Computed values

When the gas-phase reaction MoOF4 + SiH3OH → Mo(OSiH3)(OH)F4 (second reactant: a molecular model of a lone silanol, in its smallest model; surface modeled: silica) is calculated with ωB97M-V//ωB97X-D3(BJ) (ωB97X-V for some structures), the Eckart tunneling factor at the highest transition state (100 °C) is 3.7, the Eckart tunneling factor at the highest transition state (200 °C) is 2.2, the Eckart tunneling factor at the highest transition state (300 °C) is 1.7 and the Eckart tunneling factor at the highest transition state (400 °C) is 1.4.

When gaseous PtO⁻ (doublet, anion of: platinum monoxide) is calculated with r2SCAN-D4//ωB97X-D3(BJ), the electronic energy of the quartet relative to the doublet is 0.25 eV.

When a single Ti-for-Si substitution in the top atomic layer of the Si-terminated (112) facet of tetragonal-phase MoSi2 is calculated with r2SCAN+rVV10 on rescaled rev-vdW-DF2 geometries (remark: the same calculation in rev-vdW-DF2 missed its lab check on pure metals), the substitution energy (Ti taken from solid Ti, Si returned to solid Si) is -0.12 eV and the segregation energy (from the like site 4.4 Å deep, negative if this site is favored) is -0.70 eV.

When gaseous Mo(O2CH)2 (name: bis(formato)molybdenum) is calculated with ωB97M-V without VV10//ωB97X-D3(BJ), the dipole moment is 0.00 D.

When the gas-phase reaction Ta(N(CH3)2)5 → Ta(CH3NCH2)(N(CH3)2)3 + HN(CH3)2 is calculated with transition-state theory on PBE0-D3(BJ) with Lindemann falloff (remark: the same calculation in ωB97M-V missed its lab check on main-group rates), the log10 of the rate constant in s⁻¹ (300 °C, in 100 Pa of N2) is 2.2.

When RhF6* + Al* -> RhF5* + AlF* on Rh (111) is calculated with harmonic transition-state theory on RPBE//rev-vdW-DF2 (remark: the barrier may be too low, as DFT didn't follow the whole path), the log10 of the backward rate constant in s⁻¹ (300 °C, per site at unit coverages) is -18.0.

When Ta 2-mer on clean Si(100) reconstructed p(2×2) with buckled dimers (lowest form found, unreacted with the surface) is calculated with r2SCAN+rVV10 (remark: this method missed its lab check; may include a change of the surface itself; rests on an intact structure that is metastable against reacting with the surface), the binding energy per atom against isolated adatoms (positive if bound) is -0.20 eV, the energy to detach one atom as an isolated adatom is -0.40 eV, the energy per atom relative to the bulk metal is 1.64 eV and the binding energy per atom against free atoms (positive if bound) is 6.66 eV.

When the initial uptake of Hf(NO3)4 with no inhibitor on bare Cu(111) versus amorphous Ta2O5 with 4.7 OH per nm² (precursor at 10 Pa) is calculated with transition-state theory on rev-vdW-DF2//r2SCAN+rVV10 (no better than guessing on published processes) (remark: this method missed its lab check on sticking probabilities; first steps on ideal surfaces, not a film's selectivity; one patch of a glass that a learned potential made; the slab has a lower form; this approach missed its lab check on selectivity; uptake on Cu(111) may be too high; uptake on Ta2O5 may be too high), the log10 of the uptake rate on Cu(111) over that on Ta2O5 (150 °C) is 0.0, the log10 of the uptake rate on Cu(111) over that on Ta2O5 (250 °C) is 0.3 and the log10 of the uptake rate on Cu(111) over that on Ta2O5 (350 °C) is 1.1.

When the reactant complex of the gas-phase abstraction CuCl + SiH3 → Cu + SiH3Cl (doublet) is calculated with ωB97M-V//ωB97X-D3(BJ) (remark: not checked against measurements), the enthalpy at 298 K relative to the separated reactants is -113.7 kJ/mol.

We ran DFT-r2SCAN on a Ga atom (bonded to 4 O; 3.46 Å from the defect) at interstitial H (charge +1; as a hydroxyl; nearest metals Ga at 2.4 Å, Ga at 2.5 Å, Ga at 2.5 Å, Ga at 2.7 Å and In at 3.2 Å) in amorphous 1:3:2 indium-gallium-zinc oxide (remark: not checked against measurements; a learned potential made the glass; without the cell's charged background, about 0.2 eV higher per unit of positive charge; with the core hole its sign may differ) and found that its initial-state Ga 1s binding-energy shift (relative to its element's mean in the defect-free film) is 0.17 eV and its initial-state Ga 1s binding-energy shift (relative to the same atom without the defect) is 0.14 eV.

When C in Fd-3m, No. 227 (in tension along [110], other stresses relaxed) is calculated with DFT-r2SCAN (remark: this method missed its lab check; in r2SCAN an instability sets in before the peak), the ideal tensile strength (first peak of the true stress) is 120.6 GPa and the ratio of the ideal strength to the Young's modulus is 0.101.

When the aqueous equilibrium [Ag(CN)3]²⁻ + CN⁻ ⇌ [Ag(CN)4]³⁻ (ligand, in any protonation state: cyanide) is calculated with PBE0-D3(BJ)/SMD//B3LYP-D4 with no outer waters (remark: the same calculation in ωB97M-V/SMD missed its lab check; the method's mean absolute error on like measurements is 8.8 log units), the log10 of the binding constant at 25 °C is -2.0.

We ran r2SCAN+rVV10 on WZ Al0.67Sc0.33N(0001) between N-terminated WN(0001) plates with no voltage across them (8 cation planes thick, ordered alloy with zigzag chains of the rarer cation, NiAs-type WN strained to fit the film, abrupt single-domain model, at the interface that the polarization points away from) (remark: not checked against measurements; an electrode reconstructed) and found that its areal density of contacts from the film's Sc to the electrode's W is 10.9 per nm², its shortest length of contacts from the film's Sc to the electrode's W is 3.64 Å and its mean length of contacts from the film's Sc to the electrode's W is 3.72 Å.

When the Co interstitial in 4H-SiC in P63mc, No. 186 (4H polytype, charge +1, spin 1, about C3v symmetry, nucleus: C with 4 Si at 1.88 to 1.90 Å, 5.01 Å from the atom with the most spin, mean of 6 alike) is calculated with PBEsol on HSE06 geometries, the isotropic ¹³C hyperfine coupling a is 2.11 MHz, the axial ¹³C hyperfine coupling b (A∥ = a + 2b) is 0.25 MHz and the net spin on the atom (in its Voronoi cell) is 0.004 electrons.

When Al(C2H5)3 adsorbed on an aluminum-terminated RuAl(100) slab precovered with 15.8 oxygen atoms per nm² (1.07 nm² cell) is calculated with rev-vdW-DF2 (remark: this method missed its lab check on clean surfaces; the surface itself rearranges; an adsorbed state may be short-lived; it may split as it lands; may include a further rebuilding of the surface), the adsorption energy (negative if bound) is -1.96 eV and the change in adsorption energy from the clean surface (positive if weaker) is -0.27 eV.

When a parallel bilayer of WSe2 midway between AbA BcB and AbA CaC stacking (at +4% biaxial strain, sites lettered from the bottom, anions in capitals) is calculated with DFT (LDA) (remark: not checked against measurements), the energy relative to AbA BcB stacking is 22.33 meV per unit cell and the interlayer spacing between the facing atomic planes is 3.145 Å.